Simulation summary

formula, case, method, smallest eigenvalue of the on-site force-constant matrix of Ge [eV/Å²], on-site force constant of Ge along the intermediate principal axis [eV/Å²], on-site IFC of Ge (stiffest axis) [eV/Å²]
4H-carborundum, "Ge replacing C (Ge_C), 4H, hex. C lattice site, uncharged", PBEsol, 25.0, 25.8, 25.8